1. wurtzite AlN with In on 8.33% of the cation sites, (0001) film at +3% biaxial strain, one quasi-random Al44In4N48 cell: LDA (remark: not checked against measurements) longitudinal bulk acoustic wave velocity along the c axis, open circuit 9.46 km s⁻¹
2. an extra O atom in amorphous Ta4N5, in one cell, at the most stable site, with nearby atoms Ta 1.97, Ta 2.15, Ta 2.20 Å away, without zero-point energy: r2SCAN (remark: not checked against measurements; a most stable site has a host atom moved to another place, and a lower one may have been missed; a learned potential made the glass) energy of solution per solute atom at the most favorable site with respect to gas-phase triplet O<sub>2</sub> -4.76 eV
3. one Ti atom on free-standing monolayer h-BN with a single B vacancy, where it lands, in a periodic sheet of 71 atoms: r2SCAN+rVV10 highest occupied level relative to vacuum on the atom side -3.70 eV, LUMO energy referenced to vacuum at the atom-bearing face -2.39 eV
4. H2 adsorbed on Si-terminated HfSi(210) (axes b < c < a): detailed balance with unit sticking on r2SCAN+rVV10//rev-vdW-DF2 (remark: the same calculation in rev-vdW-DF2 missed its lab check on binding energies) log10 of the desorption rate constant in s⁻¹ at 200 °C 10.4, log10 of the desorption rate constant in s⁻¹ at 300 °C 11.1, log10 of the desorption rate constant in s⁻¹ at 400 °C 11.5
5. scission of the Si-N bond of Si(NH<sub>2</sub>)<sub>2</sub>F-NHSiH<sub>3</sub> (a Si3N4 model cluster) by NH<sub>2</sub>O⁻ in aqueous solution, associative pathway, 3 additional explicit waters, etchant concentration 1 mol/L: ωB97M-V/SMD//B3LYP-D4 (remark: this method missed its lab check; probably overstates the barrier, as another protonated group would leave first; ωB97M-V's Si-N barriers are far below those from measured etch rates) Gibbs free energy of activation ΔG‡ at 25 °C for the greatest climb from the reactants or any previously reached minimum (whether or not on the path) 58.5 kJ mol⁻¹, log10 of the Eyring rate constant per bond (s⁻¹) at 25 °C and 1 M etchant 2.5
6. silicon nitride (P6<sub>3</sub>/m, hexagonal), β-Si<sub>3</sub>N<sub>4</sub> prototype, stretched along [2-1-10] with all other strains free to relax: r2SCAN d(Si–N) of the most stretched bond at tensile strain ε = 12.5% 1.843 Å, d(Si–N) of the most stretched bond at tensile strain ε = 15% 1.880 Å, d(Si–N) of the most stretched bond at tensile strain ε = 17.5% 1.921 Å, d(Si–N) of the most stretched bond at tensile strain ε = 20% 1.980 Å, d(Si–N) of the most stretched bond at tensile strain ε = 21.6% 2.050 Å, d(Si–N) of the most stretched bond at tensile strain ε = 22.5% 2.118 Å
7. dissociation of adsorbed Al(N(CH<sub>3</sub>)<sub>2</sub>)F into adsorbed AlF and N(CH<sub>3</sub>)<sub>2</sub> on Al-terminated Al<sub>3</sub>Ta(110): harmonic transition-state theory on rev-vdW-DF2 (remark: this method missed its lab check on barriers) log10 of the forward rate coefficient in s⁻¹ at 200 °C 1.6, log10 of the forward rate coefficient in s⁻¹ at 300 °C 3.7, log10 of the forward rate coefficient in s⁻¹ at 400 °C 5.1, log10(k<sub>rev</sub>/s⁻¹) at 300 °C, per site at unit coverages 8.6
8. SbMe3 adsorbed on α-cristobalite SiO2(101) with 4.9 single silanols per nm², associative (non-dissociative) adsorption at 0.61 nm⁻²: r2SCAN+rVV10 (remark: this method missed its lab check) binding energy to the surface (negative if bound) -0.49 eV
9. melt-quenched amorphous InGaZnO<sub>4</sub> (quench rate 270 K/ps), In atom (neighbours O at 1.98, 2.06, 2.10 and 2.12 Å; nearest metal Ga at 2.95 Å; 2.35 Å from the defect) at an O vacancy (charge +2; the missing O was bonded to 1 In, 1 Ga and 1 Zn; nearest metals Zn at 2.0 Å, In at 2.3 Å, Ga at 2.5 Å, Zn at 3.1 Å and In at 3.3 Å): LAK ΔSCF on r2SCAN geometries (remark: not checked against measurements; a learned potential made the glass; without the cell's charged background, about 0.2 eV higher per unit of positive charge) In 3d core-level binding energy shift relative to the In average in the defect-free film 0.67 eV
10. reaction Rh(acac)(cod)* → Rh(CH3C(O)CHC(CH2)O)(cod)* + H* on Rh(111) precovered with 5.7 NH per nm², 1.57 nm² cell, acac: acetylacetonate, cod: 1,5-cyclooctadiene: harmonic transition-state theory on r2SCAN+rVV10//rev-vdW-DF2 (remark: the same calculation in rev-vdW-DF2 missed its lab check on clean surfaces' barriers; the slab's lower magnetic state isn't used; may be too fast, as any rise to the separated fragments isn't counted) log10 of the forward rate coefficient in s⁻¹ at 200 °C 3.4, log10 of the forward rate coefficient in s⁻¹ at 300 °C 4.7, log10 of the forward rate coefficient in s⁻¹ at 400 °C 5.6
11. (CH3)2NNH2 adsorbed on Ir(111) precovered with 9.7 F per nm², 1.03 nm² cell: rev-vdW-DF2 net charge of the adsorbed species by Bader analysis 0.59 e, ΔΦ<sub>ads</sub> -1.77 eV, highest-frequency harmonic mode of the adsorbate 3137 1/cm
12. the 180° domain wall on (10-10) in wurtzite AlN, the zigzag inversion boundary IDB*, at +3% biaxial strain across the polar axis: r2SCAN+rVV10 (remark: not checked against measurements) domain wall formation energy per unit area 220.1 mJ/m², energy barrier for domain-wall motion by one step, per unit area 386.3 mJ/m², critical field for barrierless motion of the entire domain wall at 0 K 22 MV/cm, polarization change across the domain wall 241.7 μC/cm²
13. alpha-alumina (R-3c, rhombohedral), phosphorus incorporated on the aluminum sublattice, overall spin moment 0 μB when the defect charge is 0, 1 μB when it is -1: HISS (remark: from an extrapolated curve; such barriers missed their lab check, and real ones can be far lower) classical electron trapping barrier from configuration-coordinate potential energy curves, defect charge 0 before capture 0.18 eV, Marcus activation energy for electron capture by the defect in charge state 0 0.05 eV
14. amorphous Mo<sub>3</sub>Al (a-Mo<sub>3</sub>Al), quenched from the melt: r2SCAN on PBEsol geometries (remark: a learned potential made the glass) DOS(E<sub>F</sub>) 0.64 states/(eV atom), energy above the Pm-3n crystal 0.414 eV/atom
15. monoclinic hafnium oxide, osmium incorporated on the hafnium sublattice, overall spin moment 3 μB when the defect charge is +1, 2 μB when it is 0: r2SCAN (remark: from an extrapolated curve; such barriers missed their lab check, and real ones can be far lower) classical electron trapping barrier from configuration-coordinate potential energy curves, defect charge +1 before capture 1.02 eV
16. product-side complex on the gas-phase ligand-exchange pathway from MoF<sub>6</sub> + Al(CH<sub>3</sub>)<sub>2</sub>Cl to MoClF<sub>5</sub> + Al(CH<sub>3</sub>)<sub>2</sub>F, S = 0: PW6B95-D3(BJ)//ωB97X-D3(BJ) (remark: not checked against measurements) relative enthalpy at 298 K (vs. separated reactants) -65.1 kJ mol⁻¹
17. Σ11 (995)/(-3 -3 13)[1-10] asymmetric tilt grain boundary in diamond-cubic Si: r2SCAN largest interstitial void radius, measured to the nearest nucleus 2.65 Å
18. LiCo<sub>6</sub>Ge<sub>6</sub> (P6/mmm, hexagonal), r2SCAN lattice parameters and atomic positions: r2SCAN + Boltzmann transport with a constant relaxation time (remark: this method missed its lab check on Hall coefficients for a constant mean free path; the mean Hall coefficient's sign depends on the scattering that is assumed; so anisotropic that a polycrystal's value can lie far from the mean) low-field Hall coefficient R<sub>0</sub> for H ∥ a at T = 295 K -1.15 ×10⁻¹⁰ m³/C, normal Hall coefficient at 295 K in a weak magnetic field parallel to c (negative for n-type conduction) -10.3 ×10⁻¹⁰ m³/C, directional mean of the ordinary Hall coefficient for ω<sub>cτ</sub> ≪ 1 at 295 K (R<sub>H</sub> < 0 for electrons) -4.21 ×10⁻¹⁰ m³/C
19. gaseous Mo(NH2)4, name: tetraamidomolybdenum: PBE0-D3(BJ)//ωB97X-D3(BJ) (remark: not checked against measurements) vertical ionization energy 5.86 eV, adiabatic IE 5.72 eV
20. the reaction AlClI2* → AlClI* + I* on Al/Co-terminated CoAl(110): harmonic transition-state theory on optB88-vdW//rev-vdW-DF2 (remark: the same calculation in rev-vdW-DF2 missed its lab check on barriers; an adsorbate has partly split) log10 of the forward rate coefficient in s⁻¹ at 200 °C 11.4, log10 of the forward rate coefficient in s⁻¹ at 300 °C 11.6, log10 of the forward rate coefficient in s⁻¹ at 400 °C 11.7
21. gas-phase dissociative electron attachment e⁻ + Ti(C5Me5)(OMe)2 → Ti(OMe)2⁻ + C5Me5: B2GP-PLYP-D3(BJ)//ωB97X-D3(BJ) (remark: not checked against measurements; spin-contaminated) E<sub>th</sub> (thermochemical, 0 K) 3.64 eV
22. amorphous In-Ga-Zn-O (In:Ga:Zn = 10:1:1), In atom (with a share of the trapped electrons; neighbours O at 2.13, 2.14 and 2.19 Å; nearest metal In at 3.00 Å; 2.39 Å from the defect) at interstitial H (charge -1; as a hydroxyl; nearest metals In at 2.4 Å, In at 2.5 Å, In at 2.6 Å, In at 2.7 Å and In at 2.9 Å): LAK ΔSCF on r2SCAN geometries (remark: not checked against measurements; a learned potential made the glass; the structure isn't a minimum in HSE06; it may ionize in a larger cell; metals trap two of the electrons, and in HSE06 such forms are almost never as stable as charge +1; includes a lasting rearrangement of the glass; without the cell's charged background, about 0.2 eV higher per unit of positive charge) In 3d core-level binding energy shift relative to the In average in the defect-free film -0.24 eV
23. hafnium silicate (I4<sub>1</sub>/amd, tetragonal), silicon-site vacancy, charge -2, spin 1, about C2 symmetry, nucleus: Si with 4 O at 1.62 to 1.63 Å, 3.73 Å from the atom with the most spin, mean of 2 alike: r2SCAN on HSE06 geometries (remark: this charge is never the stable one; the isotropic part lacks core polarization) ²⁹Si Fermi contact term -13.6 MHz, anisotropic ²⁹Si hyperfine constant b (A∥ = a + 2b) -1.48 MHz
24. bare W(110), Cl atom (in Cl3Mo; bonded to Mo, and to 2 W of the surface) of the adsorbed product of the step MoCl4* → MoCl3* + Cl* (earlier: MoCl5 dissociates at its bond to Cl), coverage 0.88 per nm²: PBEsol ΔSCF on r2SCAN+rVV10 geometries (remark: not checked against measurements; the product may have lower forms) Cl 2p3/2 core-level shift (CLS) from Cl bound to H in gas-phase HCl after conversion to the vacuum scale by adding the adsorbate-free surface's work function -3.55 eV